crystal, symmetry, functional, minimum coincidence cell area A_min on Si(001) (misfit ≤ 2%) [Å²], misfit strain for the best simple lattice match to Si(001) [%]
AlBO3, P2_13, r2SCAN, 30, 0.5